{"compound": "free pair of neutral hydrogen and argon atoms", "system": "most stable electronic state found, E = 0 for the dissociated atoms", "method": "scalar-relativistic r²SCAN", "remark": "not checked against measurements", "E_int at R = 0.25 Å [eV]": 313.8, "E_int at R = 0.3 Å [eV]": 224.7, "E_int at R = 0.35 Å [eV]": 165.2, "E_int at R = 0.4 Å [eV]": 123.0, "E_int at R = 0.45 Å [eV]": 92.13, "E_int at R = 0.5 Å [eV]": 69.39}
{"compound": "(1̄11) facet of monoclinic HfO₂ hydroxylated to 2.3 terminal and 2.3 bridging OH sites per nm²", "system": "band of the antisymmetric C-F stretch of CF bonded to C and two F (mixed with the skeletal bend at C bonded to C and three F; the lower in wavenumber of 2 such; one mode per cell) at the reacting site after the step OH* + CF3COOH → O2CCF3* + H2O, cell area 1.3 nm²", "method": "rev-vdW-DF2", "remark": "the product may have lower forms", "mean internuclear distance r of the bonds taking part in the stretch [Å]": 1.359}